We ran HSE03 on Ga5FeLa [P4/mmm, no. 123] (remark: not the ground state; doubtful) and found that its K_0 is 86 GPa.

When V3HfN4 [I4/mmm, no. 139] is calculated with BEEF-vdW, the average volume per atom is 10 Å³ per atom.

When Mn2MgO3 [C2/m, no. 12] is calculated with DD-r2SCANH, the computed VBM–CBM gap is 3.8 eV.

When A15 V3Ge [Pm-3n] (+1.2% shear strain between [001] and [110]) is calculated with HSE06 hybrid DFT, the computed VBM–CBM gap is 0.0 eV. Experimentally, unstrained V3Ge (A15, Pm-3n) has a band gap of 0 eV (a metal, no gap).

We ran SevenNet-l3i5 (machine-learned potential) on Sn2ZnCrO6 [R3, no. 146] and found that its average volume per atom is 12 Å³ per atom.

When GaAlAg2Se2Te2 [C2, no. 5] is calculated with HSE06 hybrid DFT (remark: without LO-TO splitting), the highest phonon wavenumber at q = 0 (without LO–TO splitting) is 342 cm^-1.

We ran DFT (PBEsol) on RhHfSi2 [Pmn21, no. 31] and found that its computed VBM–CBM gap is 0.0 eV.

When Sn2GaMn6Si3 [Cmmm, no. 65] is calculated with DFT (PBEsol), the a is 3.953 Å, the cell length b is 11.88 Å, the unit cell dimension c is 6.585 Å, the ρ_calc is 7.745 g/cm^3, the mean distance to the closest neighbouring atom is 2.481 Å and the minimum distance from Mn to its nearest neighbors is 2.398 Å.

When TaZrC2 [R-3m, no. 166] is calculated with HSE06 hybrid DFT, the computed VBM–CBM gap is 0.0 eV.

We ran r2SCAN meta-GGA on HgZnAg8Sr2 [P-6m2, no. 187] and found that its DOS within ~0.4 eV of E_F is 0.356 states/eV per atom, its highest phonon frequency at q = 0 for the cell used in the calculation is 204.3 cm^-1 and its enthalpy of mixing ΔH_mix from the P-6m2 end members SrAg4Zn and SrAg4Hg is 1.541 meV atom⁻¹.

We ran SevenNet-l3i5 (machine-learned potential) on ZnCuAuPt [Pmmm, no. 47] and found that its average volume per atom is 15 Å³ per atom.

We ran r2SCAN meta-GGA on Sr3Ba3P3ICl2 [Cm, no. 8] (-2.4% equibiaxial strain in (001)) and found that its E(ε) − E(0) is 7.908 meV atom⁻¹ and its mean in-plane stress σ_∥ (positive = tensile) is -1.555 GPa.

We ran HSE06 hybrid DFT on PtNi5 [P-6m2] (+1.5% biaxial strain in the (0001) plane) (remark: doubtful) and found that its E(ε) − E(0) is 3.718 meV atom⁻¹ and its mean in-plane stress σ_∥ (positive = tensile) is 5.194 GPa.

We ran DFT (PBEsol) on YZr3Al8 [P3m1] and found that its bulk resistivity at room temperature is 34 μΩ·cm.

When calcium tin oxide [C2/m, no. 12] is calculated with G0W0+BSE, the 589 nm refractive index with excitonic contributions included is 1.932.

We ran r2SCAN meta-GGA on GaPtSi [F-43m, no. 216] (remark: doubtful: two programs disagree under PBEsol) and found that its λ_ep is 0.796.

We ran MACE-MPA-0 (machine-learned potential) on Ga6InP7 [R3m, no. 160] (+2% equibiaxial strain in (0001)) and found that its minimum optical phonon frequency ω_min at the Γ point (imaginary modes negative) is 40.76 cm^-1.

When Zn2Pb2BeTe5 [R3m, no. 160] is calculated with PET-OMat-S (machine-learned potential), the average volume per atom is 34 Å³ per atom.

When ZnMgTe2 [Pmc21, no. 26] (-1.2% equibiaxial strain in (100)) is calculated with OFR2, the average volume per atom is 30 Å³ per atom.

We ran optB86b-vdW on Al3CuPtRu [I4/mmm, no. 139] (remark: doubtful: it includes the strain energy of another functional's geometry) and found that its heat of formation is -0.7 eV/atom.

We ran r2SCAN+D3(BJ) on Li2KRbSe2 [P4mm, no. 99] (-1.5% equibiaxial strain in (110)) and found that its static dielectric constant is 7.

When Cu3Ba [R-3m, no. 166] is calculated with HSEsol, the average volume per atom is 21 Å³ per atom.

We ran DFT (PBEsol) on Cd4SbAsBr2 [I-4, no. 82] (remark: without LO-TO splitting) and found that its highest phonon wavenumber at q = 0 (without LO–TO splitting) is 231 cm^-1.

When AuNiTi2 [P4mm, no. 99] (+2.4% equibiaxial strain in (100)) is calculated with HSEsol, the computed VBM–CBM gap is 0.0 eV.

When ZnGa2GeO6 [P-3m1] is calculated with r2SCAN+D3(BJ), the heat of formation is -1.8 eV/atom.

When SnSrSc2O6 [R3, no. 146] is calculated with rigid-ion Morse (force field), the K_0 is 154 GPa.

When AuZr2C [P63/mmc, no. 194] is calculated with DFT (PBEsol), the C33 is 237.7 GPa, the C44 is 49.85 GPa, the ν_VRH is 0.337, the polycrystalline P-wave velocity is 4.894 km/s, the transverse sound velocity v_t of the polycrystalline aggregate is 2.426 km/s and the Debye temperature from elastic constants is 318.4 K.

We ran r2SCAN+SOC on BiAu4Ca4Sb3 [P-43m, no. 215] and found that its DOS within ~0.4 eV of E_F is 0.086 states/eV per atom.

When TiSi2C3 [P3m1] (at 15 GPa) is calculated with MS0, the average volume per atom is 11 Å³ per atom.

When B2AsSb [R3m, no. 160] (+1.6% equibiaxial strain in (0001)) is calculated with sX-LDA, the computed VBM–CBM gap is 1.0 eV.

When Cu2As [P4/nmm, no. 129] is calculated with rev-vdW-DF2, the computed VBM–CBM gap is 0.0 eV.

We ran PET-OMAD-S (machine-learned potential) on AlTlZnSe3Te [P1, no. 1] and found that its average volume per atom is 27 Å³ per atom.